A (010) film of MgPd3P (about 8 Å thick (on the ordered crystal's own axes)) was studied in r2SCAN, where its work function equals 4.5 eV.

The (001) surface of Ta2WGe3Si3 in C2 (19.8 Å film) was studied in OFR2, where its work function equals 4.2 eV.

The (110) facet of MoV2Nb8 in C2/m (thickness t = 8.7 Å) was studied in HSE06, where its work function equals 3.9 eV.

Within r2SCAN+rVV10, the (11-20) facet of ZnNiBe6 in R-3m (thickness t = 3.7 Å) is found to have a work function of 5.0 eV.